{"compound": "K3AlF6 (tripotassium hexafluoroaluminate)", "space_group": "Fm-3m", "system": "biaxially strained by +2% in the (001) plane", "method": "HSE06 hybrid DFT", "computed direct band gap [eV]": 8.347, "E_strained − E_unstrained [meV/atom]": 3.237, "direction-averaged in-plane stress σip (positive for tension) [GPa]": 1.843}